Simulation summary

* Ag7 Ni2 Sn3 in P3m1, trigonal: PET-OMat-S (machine-learned potential) (remark: without LO-TO splitting) highest Γ-point phonon frequency 225 1/cm
* C₂H₁₂F₆N₂Si in C2/c, monoclinic: PET-OMat-S+D3(BJ) (machine-learned potential) (remark: without LO-TO splitting) highest Γ-point phonon frequency 3244 1/cm
* Br1 Cl1 Sc2 Te2 in Cm, monoclinic: rVV10 (remark: without LO-TO splitting) highest Γ-point phonon frequency 314 1/cm
* Cs1 Sb1 Sr1 in P6₃/mmc, hexagonal: DFT (r2SCAN) (remark: without LO-TO splitting) highest Γ-point phonon frequency 106 1/cm
* C₁₂H₄N₄S₃ in Pna2₁, orthorhombic, at p = 3 GPa: MACE-MPA-0+D3(BJ) (machine-learned potential) (remark: without LO-TO splitting) highest Γ-point phonon frequency 3163 1/cm
* Ag7 Cu1 in Cmmm, orthorhombic: DFT-PBEsol (remark: without LO-TO splitting) highest Γ-point phonon frequency 184 1/cm
* Au1 Cu1 Pd2 Sn4 in P3̄m1, trigonal: hybrid DFT (HSE06) (remark: without LO-TO splitting) highest Γ-point phonon frequency 205 1/cm
* Bi1 O6 Sc3 in R3̄, rhombohedral: MACE-MPA-0 (machine-learned potential) (remark: without LO-TO splitting) highest Γ-point phonon frequency 586 1/cm
* Al1 As3 Ga4 N2 in R3m, rhombohedral: SevenNet-l3i5 (machine-learned potential) (remark: without LO-TO splitting) highest Γ-point phonon frequency 506 1/cm
* C₁₄H₁₂N₂S₄ in P1̄, triclinic: r2SCAN+D3(BJ) (remark: without LO-TO splitting) highest Γ-point phonon frequency 3228 1/cm
* Mo2 Si2 V1 in P4/mbm, tetragonal: PET-OMAD-S (machine-learned potential) (remark: without LO-TO splitting) highest Γ-point phonon frequency 499 1/cm
* Bi1 Sc1 Se3 in P2₁/m, monoclinic: DFT-PBEsol (remark: without LO-TO splitting) highest Γ-point phonon frequency 270 1/cm
* As1 Ir2 La1 Si1 in I4mm, tetragonal: hybrid DFT (HSE06) (remark: without LO-TO splitting) highest Γ-point phonon frequency 380 1/cm
* C4 Si3 Zr1 in Amm2, orthorhombic: GFN1-xTB (tight binding) (remark: without LO-TO splitting) highest Γ-point phonon frequency 745 1/cm
* Ba2 Ni3 O8 in C2/m, monoclinic: PET-OMat-S+D3(BJ) (machine-learned potential) (remark: without LO-TO splitting) highest Γ-point phonon frequency 601 1/cm
* Br2 Cl2 Mg1 Tl2 in I4/mmm, tetragonal: DFT-PBEsol (remark: without LO-TO splitting) highest Γ-point phonon frequency 314 1/cm
* Ba1 Co3 Cu2 in P6/mmm, hexagonal: hybrid DFT (HSE06) (remark: without LO-TO splitting) highest Γ-point phonon frequency 212 1/cm
* HfZr4Zn5 in P4/mmm: PET-OMat-S (machine-learned potential) (remark: without LO-TO splitting) highest Γ-point phonon frequency 191 1/cm
* Ir2 Nb3 Zr3 in Pmm2, orthorhombic: DFT-PBEsol (remark: without LO-TO splitting) highest Γ-point phonon frequency 283 1/cm
* Al1 Cu2 Mo1 in P4/mmm, tetragonal: DFT-PBEsol (remark: without LO-TO splitting) highest Γ-point phonon frequency 308 1/cm
* Mo2CrN in P63/mmc: SevenNet-0 (machine-learned potential) (remark: without LO-TO splitting) highest Γ-point phonon frequency 398 1/cm
* Al2 Ge1 O7 Sn1 in Cm, monoclinic: MACE-MPA-0 (machine-learned potential) (remark: without LO-TO splitting) highest Γ-point phonon frequency 887 1/cm
* Fe2 O9 Sr3 Zr1 in P4/mmm, tetragonal: SevenNet-l3i5 (machine-learned potential) (remark: without LO-TO splitting) highest Γ-point phonon frequency 648 1/cm
* Hg1 Pb2 Sr4 in R3̄m, rhombohedral: DFT-PBEsol (remark: without LO-TO splitting) highest Γ-point phonon frequency 112 1/cm
* C₁₂H₁₂S₄ in P2₁/c, monoclinic: r2SCAN+D3(BJ) (remark: without LO-TO splitting) highest Γ-point phonon frequency 3116 1/cm
* Al1 In1 P1 Sb1 in P222₁, orthorhombic: DFT-PBEsol (remark: without LO-TO splitting) highest Γ-point phonon frequency 369 1/cm
* C18Br6 in Fdd2, at 1.5 GPa: SevenNet-l3i5+D3(BJ) (machine-learned potential) (remark: without LO-TO splitting) highest Γ-point phonon frequency 2125 1/cm
* Cs2TcFCl5 in I4mm: DFT-PBEsol (remark: without LO-TO splitting) highest Γ-point phonon frequency 530 1/cm
* Cl1 La1 Nb2 O7 Zn1 in P4/mmm, tetragonal: PET-OMat-S (machine-learned potential) (remark: without LO-TO splitting) highest Γ-point phonon frequency 952 1/cm
* F3 Kr1 in P2₁/c, monoclinic, at p = 1.5 GPa: PET-MAD-S 1.6+D3(BJ) (machine-learned potential) (remark: without LO-TO splitting) highest Γ-point phonon frequency 608 1/cm
* TeAsI in P3m1: vdW-DF (remark: without LO-TO splitting) highest Γ-point phonon frequency 196 1/cm
* Au3 Sb4 Sr2 Zr1 in P4̄m2, tetragonal: optPBE-vdW (remark: without LO-TO splitting) highest Γ-point phonon frequency 191 1/cm